First-principles data

We ran HSE06 on the (10-10) surface of Sn3SeTe2 (P-3m1) (7.6 Å film) and found that its computed band gap E_g is 0.81 eV.